LaCl<sub>3</sub> (10-10), ligand transfer Cl* + Hhfac → hfac* + HCl, which hands hfac to a top La atom (originally bonded to 8 Cl), cell area 1.96 nm² by r²SCAN+rVV10 -> length of the O–La bond formed in the reaction, in the product geometry 2.35 angstrom